1. Ti12Co14Al33 (R3m): r2SCAN net magnetic moment 0.0 μB per atom
2. AlPSZn (Pmn21): r2SCAN density 3.23 g/cm³, energy above competing phases -7 meV/atom, cohesive energy 3.72 eV/atom
3. AlCsTe2 (I-42d), (101) facet: r2SCAN+rVV10 surface energy 0.4 J/m²
4. HgInLiS6Zn3 (P1): r2SCAN volume 21 Å³ per atom